First-principles data

[a dielectric-dependent hybrid + spin-orbit coupling] β-Al0.25Ga1.75O3/β-Al0.75In0.5Ga0.75O3 on β-Al0.25Ga1.75O3(010): conduction band step from β-Al0.25Ga1.75O3 to β-Al0.75In0.5Ga0.75O3 = -0.308 eV, theoretical energy gap of β-Al0.25Ga1.75O3 = 5.31 eV, theoretical energy gap of β-Al0.75In0.5Ga0.75O3 = 4.95 eV
[HSE06 + spin-orbit coupling] Ge/Si1−xGex (x = 0.3125) heterojunction, coherently strained to (001)-oriented Si0.3125Ge0.6875: conduction band step from Ge to Si0.6875Ge0.3125 = -0.463 eV, valence band step from Si0.6875Ge0.3125 to Ge = 0.537 eV, theoretical energy gap of Ge = 0.699 eV, theoretical energy gap of Si0.6875Ge0.3125 = 0.773 eV
[HSE06 + spin-orbit coupling] GaP1−xSbx (x = 0.75)/InxAl1−xP (x = 0.875) heterojunction, coherently strained to (110)-oriented InP: conduction band step from GaP0.25Sb0.75 to In0.875Al0.125P = -0.350 eV, valence band step from In0.875Al0.125P to GaP0.25Sb0.75 = 1.03 eV, theoretical energy gap of GaP0.25Sb0.75 = 0.861 eV, theoretical energy gap of In0.875Al0.125P = 1.54 eV
[HSE06 + spin-orbit coupling] In0.4375Al0.125Ga0.4375P/GaAs heterojunction, coherently strained to (001)-oriented GaAs: conduction band step from In0.4375Al0.125Ga0.4375P to GaAs = -0.303 eV, valence band step from GaAs to In0.4375Al0.125Ga0.4375P = -0.522 eV, theoretical energy gap of In0.4375Al0.125Ga0.4375P = 2.13 eV, theoretical energy gap of GaAs = 1.30 eV
[a dielectric-dependent hybrid + spin-orbit coupling] Ba0.5Ca0.5Hf0.25Sn0.75O3/KTa0.5Nb0.5O3 on Ba0.5Pb0.5TiO3(001) (remark: this method failed a lab check: barrier for electrons): conduction band step from Ba0.5Ca0.5Hf0.25Sn0.75O3 to KTa0.5Nb0.5O3 = -1.54 eV
[HSE06 + spin-orbit coupling] Ge/Al0.0625Ga0.9375As0.6875P0.125Sb0.1875 heterojunction, coherently strained to (110)-oriented GaAs (remark: this method failed a lab check: barrier for electrons): conduction band step from Ge to Al0.0625Ga0.9375As0.6875P0.125Sb0.1875 = 0.151 eV
[HSE06 + spin-orbit coupling] InxGa1−xSb (x = 0.5)/InxAl1−xSb (x = 0.0625) heterojunction, coherently strained to (001)-oriented In0.25Al0.75Sb: conduction band step from In0.5Ga0.5Sb to In0.0625Al0.9375Sb = 0.686 eV, valence band step from In0.0625Al0.9375Sb to In0.5Ga0.5Sb = 0.434 eV, theoretical energy gap of In0.5Ga0.5Sb = 0.271 eV, theoretical energy gap of In0.0625Al0.9375Sb = 1.39 eV
[HSE06 + spin-orbit coupling] In0.25Al0.125Ga0.625As/Al0.25Ga0.75As0.75Sb0.25 on GaAs(001): conduction band step from In0.25Al0.125Ga0.625As to Al0.25Ga0.75As0.75Sb0.25 = 0.348 eV, valence band step from Al0.25Ga0.75As0.75Sb0.25 to In0.25Al0.125Ga0.625As = -0.237 eV, theoretical energy gap of In0.25Al0.125Ga0.625As = 1.16 eV, theoretical energy gap of Al0.25Ga0.75As0.75Sb0.25 = 1.27 eV
[HSE06 + spin-orbit coupling] In0.9375Al0.0625As0.125P0.875/AlAs0.5Sb0.5 on AlAs0.5Sb0.5(001): conduction band step from In0.9375Al0.0625As0.125P0.875 to AlAs0.5Sb0.5 = 0.594 eV, valence band step from AlAs0.5Sb0.5 to In0.9375Al0.0625As0.125P0.875 = -0.344 eV, theoretical energy gap of In0.9375Al0.0625As0.125P0.875 = 1.32 eV, theoretical energy gap of AlAs0.5Sb0.5 = 1.57 eV
[HSE06 + spin-orbit coupling] GaSb/In0.9375Al0.0625As on InAs(110): conduction band step from GaSb to In0.9375Al0.0625As = -0.898 eV, valence band step from In0.9375Al0.0625As to GaSb = 0.660 eV, theoretical energy gap of GaSb = 0.619 eV, theoretical energy gap of In0.9375Al0.0625As = 0.381 eV
[HSE06 + spin-orbit coupling] CdS1−xTex (x = 0.875)/Cd0.875Mg0.125Se0.1875Te0.8125 heterojunction, coherently strained to (110)-oriented CdTe: conduction band step from CdS0.125Te0.875 to Cd0.875Mg0.125Se0.1875Te0.8125 = 0.0993 eV, valence band step from Cd0.875Mg0.125Se0.1875Te0.8125 to CdS0.125Te0.875 = 0.108 eV, theoretical energy gap of CdS0.125Te0.875 = 1.06 eV, theoretical energy gap of Cd0.875Mg0.125Se0.1875Te0.8125 = 1.27 eV
[HSE06 + spin-orbit coupling] InAs/InAs1−xSbx (x = 0.25) heterojunction, coherently strained to (001)-oriented In0.75Al0.25As (remark: a layer has next to no gap): conduction band step from InAs to InAs0.75Sb0.25 = 0.0568 eV, valence band step from InAs0.75Sb0.25 to InAs = -0.323 eV, theoretical energy gap of InAs = 0.316 eV, theoretical energy gap of InAs0.75Sb0.25 = 0.0496 eV